Computed values

| crystal | space group | system | theory | remark | energy quantum of the softest of the three localised nitrogen vibrations with the host held fixed [meV] | ħω_2 of N in the frozen host (ω1 ≤ ω2 ≤ ω3) [meV] | highest N vibrational frequency ħω in the rigid-lattice approximation [meV] |
|---|---|---|---|---|---|---|---|
| Pd | Fm-3m, no. 225 | one nitrogen atom captured by a single vacancy, N coordinated by 5 Pd | r²SCAN | run without spin, though r2SCAN would give the crystal moments | 60 | 60 | 60 |
| Cu | Fm-3m, no. 225 | one nitrogen atom captured by a single vacancy, N coordinated by 5 Cu | r²SCAN | - | 36 | 70 | 70 |
| TaC | Fm-3m | interstitial N, most stable site, N next to 1 C | r²SCAN | - | 85 | 85 | 111 |
| Pd2Si | P-62m | N trapped at a vacancy of Pd, the lowest of the inequivalent Pd sites, N next to 2 Si | r²SCAN | - | 31 | 40 | 93 |